DFT results

| crystal | space group | method | B_0 [GPa] |
|---|---|---|---|
| CuTi₆P₂ | P-62m, No. 189 | GGA-PBEsol | 159 |
| Zn₃Ni₇ | C2/m, No. 12 | MACE-MPA-0 (machine-learned potential) | 162 |